Na2TiO3 (C2/m, #12); hybrid DFT (HSE06); total magnetic moment per atom 0.00 μB per atom
BaMgZnN2 (P-3m1, #164); DFT (r2SCAN); total magnetic moment per atom 0.00 μB per atom
ReMn3H6 (R-3m, #166); r2SCAN+rVV10; total magnetic moment per atom 0.00 μB per atom
cubic antiperovskite K3OBr; r2SCAN+rVV10; total magnetic moment per atom 0.00 μB per atom
Nb3Mn3C (I4_1md, #109); DFT (r2SCAN); total magnetic moment per atom 0.32 μB per atom
SmPd2As2 (I4/mmm, #139); DFT (r2SCAN) (remark: 4f moments left out); total magnetic moment per atom 0.00 μB per atom
Ta2ReB3 (Cmcm, #63); DFT-PBE; total magnetic moment per atom 0.00 μB per atom
SnBrCl (Pmc2_1, #26); r2SCAN+rVV10; total magnetic moment per atom 0.00 μB per atom
CoAl(BO3)2 (R-3, #148); DFT (r2SCAN); total magnetic moment per atom 0.00 μB per atom
EuSc4S5 (R-3m, #166); DFT (r2SCAN) (remark: the magnetic order is undecided); total magnetic moment per atom 0.00 μB per atom
ScIr2Si2 (I4/mmm); DFT (r2SCAN); total magnetic moment per atom 0.00 μB per atom
Rb2FeCrBr6 (P2/m, #10); r2SCAN+U+rVV10; total magnetic moment per atom 0.00 μB per atom
MgCoGa5 (P4/mmm); DFT (r2SCAN); total magnetic moment per atom 0.00 μB per atom
CsCoO2 (I4122); r2SCAN+U; total magnetic moment per atom 0.00 μB per atom
vanadium tribromide (P-1, #2); r2SCAN+U+rVV10 (remark: the magnetic order is undecided); total magnetic moment per atom 0.50 μB per atom
NiBe3Al2 (Cmcm, #63); DFT-PBEsol; total magnetic moment per atom 0.00 μB per atom